First-principles data

trigonal Te in P3121, #152, silicon at a substitutional site, μi = μi(pure element) for every species; rev-vdW-DF2 with HSE06 band edges (remark: an unsure finite-size correction; not checked against measurements); defect formation energy E^f for a mid-gap Fermi level 0.97 eV; preferred defect charge q with the electron chemical potential at mid-gap -2 e
O-vacancy defect in a-In-Ga-Zn-O of metal composition In:Ga:Zn = 3:2:1 (atomic), mean across samples, EF at CBM, reservoir ½O2; HSE06 (relaxed in HSE06) (remark: a learned potential made the glass; not checked against measurements); formation energy of the energetically most favourable site, charge +2 2.01 eV; formation energy of the energetically most favourable site, charge 0 2.31 eV